Computed values

* bare TiN(100) versus amorphous Si3N4 with 4.3 NH2 and 4.3 NH per nm², initial uptake of tricarbonyl(trimethylenemethane)ruthenium after the inhibitor hexafluoroacetylacetone (enol) (100 Pa; a full layer wherever it stays), precursor at 10 Pa: transition-state theory on r²SCAN+rVV10 (no better than guessing on published processes) (remark: this method missed its lab check on sticking probabilities; first steps on ideal surfaces, not a film's selectivity; one patch of a glass that a learned potential made; the slab has a lower form; this approach missed its lab check on selectivity; uptake on Si3N4 may be too low; uptake on TiN(100) may be too low) log10 of the uptake rate on TiN(100) over that on Si3N4 (150 °C) -21.2, log10 of the uptake rate on TiN(100) over that on Si3N4 (250 °C) -17.6, log10 of the uptake rate on TiN(100) over that on Si3N4 (350 °C) -15.1